HSE06 ΔSCF on r²SCAN+rVV10 geometries gives a Cu atom (in C8H17Cu2N2; bonded to N and Cu, and to O of the surface; one of 2 alike) of the adsorbed product of the step O-H* + [Cu(iPr-amd)]2 → O-Cu2(iPr-amd)* + HiPr-amd (iPr-amd = N,N'-diisopropylacetamidinato) on hydroxylated alpha-phase Al2O3 (0001) with 15.3 × 10¹⁴ bridging OH groups per cm² (surface coverage 0.73 nm⁻²) (remark: not checked against measurements; the product may have lower forms; less sure for a transition metal in a compound) a core-level Cu 2p3/2 binding-energy shift (relative to Cu bonded to 2 N in gaseous [Cu(iPr-amd)]2) of -0.81 eV.
HSE06-D3(BJ)//r²SCAN+rVV10 predicts that the reaction In(CH3)2* → InCH3* + CH3* (decomposition of an adsorbed fragment; the group's CH3 moves to a surface Ga atom that is three or more bonds from its site, and its In atom bonds to a surface Ga atom that is bonded to its site) at two bonded surface atoms (Ga-CH3 and Sb-In(CH3)2) on otherwise clean GaSb(110) surface (1.58 nm² simulation cell) (remark: not checked against measurements; the surface rearranged as it relaxed) has a ΔE_rxn of 0.40 eV and an energy of reaction to the product, lowest-energy site found of -0.20 eV.
HSE06 gives interstitial H near the interface of amorphous La2O3 on amorphous SiO2 (5.5 Å into the amorphous La2O3 from interface 1, bonded to 1 La + 1 O at charge +2, bonded to 4 La at charge -1) (remark: one site in one model; includes a wider rearrangement of the stack; the H stays a proton, with its electrons on the stack's own atoms; not converged with the cell's size; its depth differs with its charge; this method missed its lab check) an effective correlation energy U for defect charge q = +1 of 4.22 eV and an effective correlation energy U for defect charge q = 0 of -2.32 eV.
r²SCAN+rVV10//rev-vdW-DF2 gives TaBr(ads) on Al3Ta(110) with Al termination and a precoverage of 6.5 Al/nm² (periodic surface cell of 1.4 square nanometres) (remark: the same calculation in rev-vdW-DF2 missed its lab check on clean surfaces) a formation energy with Ta(s), HBr(g) and H2(g) as reference states of -0.84 eV and a coverage-induced change in adsorption energy from the clean surface (positive if weaker) of -0.51 eV.